Simulation summary

Calculations on YInF6 (P4/mmm) with PET-MAD-S 1.6 (machine-learned potential) yield a bulk modulus B of 87 GPa.

With MS2, we obtain for TaW4N5 (P-6m2) (on the lattice of TaNb4N5) a theoretical energy gap of 0.00 eV.